First-principles data

compound & space group & theory & remark & bulk modulus B0 [GPa] \\
\hline
HfZrPt2AlBi & I-4 & PET-MAD-S 1.6 (machine-learned potential) & - & 129 \\
Cd₂MgS₂Se & Cm, no. 8 & r²SCAN & - & 58 \\
HgCdGeSiP₄ & I-4, no. 82 & DFT-LDA & - & 87 \\
V₂Sr₃O₅H₂ & Immm, no. 71 & PET-OMat-S (machine-learned potential) & not the ground state & 112 \\
CuNi₂Ru & P-6m2, no. 187 & GGA-PBEsol & - & 232 \\
SnHfSe₄ & P-1, no. 2 & r2SCAN+D3(BJ) & - & 32 \\
NbTaCdO₆ & Cm, no. 8 & GGA-PBEsol & - & 114 \\
Ta₂YLaO₈ & C2, no. 5 & r²SCAN & - & 151 \\